Computed values

Compound, Case, Theory, Remark, Result
H_i in a-HfO2/a-SiO2 between TiN(001) electrodes (+1.7 O/nm²), "8.5 Å from the electrode's outer plane at interface 1 (with the amorphous HfO2) and 3.7 Å from the boundary between the oxides, in the amorphous HfO2, 8.6×10¹³ per cm²", LAK, one site in one model; includes a wider rearrangement of the stack; a lone defect's would differ; only one void was searched; not checked against measurements, "formation energy with E_F at the electrode Fermi level, relative to H2 molecules -0.48 eV"
Si on Zr's site in a stack of amorphous ZrO2 between TiN(001) electrodes with 5.2 more O per nm², "2.5 Å from the electrode's outer plane at interface 1, at a site bonded to 1 N + 6 O, 8.6×10¹³ per cm²", HSE06 hybrid DFT, one site in one model; includes a wider rearrangement of the stack; a hybrid's energy for a metal is a doubtful reference; not checked against measurements, formation energy ΔE_form at μ_e = electrode Fermi energy (reference phases: Si and HCP Zr) 2.87 eV
C_O substitutional defect in an Ru(0001)/amorphous Al2O3/Ru(0001) metal-insulator-metal stack, "in a-Al2O3, 8.7 Å from the outermost atomic plane of the electrode at interface 1, coordinated by 3 Al, 10.5×10¹³ cm⁻²", HSE06 hybrid DFT, one site in one model; the defect moves or rebonds away from this site; includes another atom's leaving its site; includes a wider rearrangement of the stack; includes a false magnetism of the electrode; far spins add noise; not checked against measurements, energy to form the defect with electrons exchanged at the electrode Fermi level and atoms with graphite and free O2 molecules 6.97 eV
Ru on Hf's site in a stack of amorphous HfO2 between Ru(0001) electrodes, "8.5 Å from the electrode's outer plane at interface 1, in the amorphous HfO2, at a site bonded to 7 O, 10.5×10¹³ per cm²", r2SCAN meta-GGA, one site in one model; includes a wider rearrangement of the stack; not checked against measurements, "defect formation energy at the electrode's E_F, with hcp Ru and hcp Hf as reservoirs 7.83 eV"
Mo on Hf's site in a stack of monoclinic HfO2(010) between Mo(110) electrodes, "10.4 Å from the electrode's outer plane at interface 1, in the monoclinic HfO2, at a site bonded to 7 O, 9.4×10¹³ per cm²", HSE06 hybrid DFT, one site in one model; a hybrid's energy for a metal is a doubtful reference; not checked against measurements, formation energy at the electrode's Fermi level (against bcc Mo and hcp Hf) 5.55 eV
substitutional N_O in the TiN(001)-electrode/a-HfO2/TiN(001)-electrode stack, "in a-HfO2, 4.5 Å from the outermost atomic plane of the electrode at interface 1, coordinated by 3 Hf, 8.6×10¹³ cm⁻²", HSE06 hybrid DFT, one site in one model; the defect moves or rebonds away from this site; includes a wider rearrangement of the stack; not checked against measurements, "E^f at E_F of the metal electrode, vs. N2 and O2 molecules 2.90 eV"